Ca₂BiF in P2₁/c, monoclinic, (100) slab, 8.8 Å film / r²SCAN / calculated smallest valence-to-conduction band gap at the same k-point: 1.236 eV
HgTeCl in P1̄, triclinic / HSE06+D3 / calculated smallest valence-to-conduction band gap at the same k-point: 1.641 eV